* C2H14F4O5SeZr (space group P-1): HSE06+D3(BJ) (remark: doubtful) hole mass (harmonic mean over directions) 7.546 m_e
* GaNaTe2 (space group R-3m): r²SCAN formation energy -0.5 eV per atom
* WNb2Si3C6 (space group P3m1), ε_[1-100] = +1%, uniaxial: PBEsol density of states within about 0.4 eV of the Fermi level 0.284 states/eV per atom, energy relative to the unstrained cell 1.018 meV/atom, uniaxial stress, positive in tension 2.833 GPa
* SnGeSi (space group P-3m1): rMS-RPBEl (remark: doubtful: it includes the strain energy of another functional's geometry) formation energy 0.2 eV per atom